| Formula | Symmetry | System | Functional | Result |
|---|---|---|---|---|
| TiGeTe4 | Cmc21, No. 36 | - | r²SCAN+D4 | exfoliation energy 18.8 meV/Å²; exfoliation energy without the dispersion term 6.45 meV/Å² |
| Si2Se | Pmmn | orbitals: Se Si | r²SCAN+D4 | exfoliation energy 22.0 meV/Å²; share of Se s at the top of a free layer's filled states 0.00 %; share of Se p at the top of a free layer's filled states 82 %; share of Si s at the top of a free layer's filled states 0.00 %; share of Si p at the top of a free layer's filled states 16 %; share of Se s at the bottom of a free layer's empty states 5 % |
| 1T-TiTe2 | - | - | r²SCAN+D4 | exfoliation energy 17.9 meV/Å²; exfoliation energy without the dispersion term 6.12 meV/Å² |
| CuGa2(SeO3)4 | P21/c, No. 14 | - | r²SCAN+U+rVV10 | exfoliation energy 20.1 meV/Å² |
| CrOCl | Pmmn, No. 59 | - | r²SCAN+rVV10 | exfoliation energy 15.3 meV/Å²; exfoliation energy without the dispersion term 2.3 meV/Å² |
| MnPS3 | C2/m, No. 12 | - | r²SCAN+rVV10 | exfoliation energy 16.4 meV/Å²; exfoliation energy without the dispersion term 2.97 meV/Å² |
| TiS3 | P21/m, No. 11 | orbitals: S Ti | r²SCAN+D4 | exfoliation energy 18.3 meV/Å²; share of S s at the top of a free layer's filled states 0.00 %; share of S p at the top of a free layer's filled states 71 %; share of Ti s at the top of a free layer's filled states 0.00 %; share of Ti d at the top of a free layer's filled states 27 %; share of S s at the bottom of a free layer's empty states 1 % |
| NbSeS | Pnnm, No. 58 | - | r²SCAN+rVV10 | exfoliation energy 22.9 meV/Å²; exfoliation energy without the dispersion term 4.9 meV/Å² |